DFT results

O interstitial near the amorphous Al2O3/amorphous InGaZnO4 interface, 2.3 Å into the amorphous Al2O3 from interface 1, bonded to 1 Al + 1 In + 1 O at charge +1, bonded to 2 Al + 1 In at charge -2 by HISS (remark: one site in one model; a metastable level in HSE06; includes a wider rearrangement of the stack; the defect moves or rebonds away from this site; not converged with the cell's size; the same calculation in HSE06 missed its lab check) → 0/-1 trap level above the valence band edge of amorphous InGaZnO4 2.33 eV, -1/-2 trap level above the valence band edge of amorphous InGaZnO4 1.74 eV
gaseous ZnCl(hfac)⁻, doublet, anion of: chloro(hexafluoroacetylacetonato)zinc by ωB97X-D3(BJ) → interatomic distance d(Zn-Cl) 2.167 Å, distance between the central Zn atom and a coordinating O atom 1.899 Å, bond angle ∠(Cl–Zn–O) 128 °, ∠O–Zn–O 103 °